First-principles data

Task: estimate the DFT-r2SCAN result for Na3Ge3AsP2 (R3m).
Answer: conduction-band effective mass 0.28 m_e

Task: estimate the Boltzmann equation in PET-OMat (on a structure that the potential relaxed and DFT didn't) result for TaVFe2Sb2 (R3m) (temperature: 300).
Answer: average phonon thermal conductivity at 300 K from Boltzmann transport with an ML potential 10.50 W m-1 K-1, mean lattice contribution to the thermal conductivity at 300 K with all elements monoisotopic (Boltzmann equation, machine-learnt potential) 10.60 W m-1 K-1, mean frequency-normalised phonon linewidth at 300 K from MLIP-based Boltzmann transport 0.6 % and phonon mean free path at 50% cumulative lattice thermal conductivity at 300 K (BTE, machine-learning potential) 56.4 nm

Q: What does Boltzmann equation in PET-MAD, on a structure that the potential relaxed and DFT didn't give for BaHg2P2 (P-3m1) (temperature: 300)?
A: The proportion of lattice thermal conductivity due to interband phonon tunnelling at 300 K (Boltzmann transport, machine-learned interatomic potential) is 10 %, the Γ_4ph/Γ_total of heat-carrying modes (300 K, BTE, ML potential) is 22 % and the phonon mean free path at 50% cumulative lattice thermal conductivity at 300 K (BTE, machine-learning potential) is 18.3 nm.

Task: estimate the isotropic Eliashberg theory in r2SCAN result for AuTl2 (I4/mcm).
Answer: superconducting Tc within the isotropic approximation to Eliashberg theory 2.7 K
When it is measured, the superconducting temperature is 4.2 K (CuAl2 type (C16), metastable, splat cooled).

Q: What does DFT-r2SCAN give for Na2HgF4 (Pnma)?
A: The D_calc is 5.73 g/cm3, the energy relative to competing phases is 22 meV/atom and the atomization energy per atom is 3.23 eV per atom.

Task: estimate the DFT-r2SCAN result for Na8Ga26N25 (P3m1).
Answer: ωp (maximum over directions) 2.97 eV, √⟨v_F²⟩ 6.71 10⁵ m/s, ρ × λ 62.5 10⁻¹⁶ Ω m², best-axis ρλ product 41.7 10⁻¹⁶ Ω m² and charge-current spin polarization Pj (majority spin positive) 0.0 %

Task: estimate the DFT-PBEsol result for a (3 1 2)-oriented Nb12AlSiSb2 surface (Fm-3).
Answer: vacuum work function 3.86 eV

Task: estimate the DFT-r2SCAN result for Ca2ZrTiO6 (R3).
Answer: net magnetization 0.00 Bohr magnetons per atom

Task: estimate the DD-r2SCANH with spin-orbit coupling result for Tl2MgF4 (I4/mmm).
Answer: DD-r2SCANH minimum direct gap minus fundamental gap 0.00 eV

Q: What does DFT-r2SCAN give for OsReO6 (Fm-3m)?
A: The mean atomic volume is 13.1 Å3/atom.

Task: estimate the DFT-HSE06 result for Ga2ICl7 (C2).
Answer: calculated minimum direct band gap 3.06 eV

Q: What does DFT-r2SCAN give for Tm2AlB6 (Pbam)?
A: The mean atomic volume is 10.4 Å3/atom.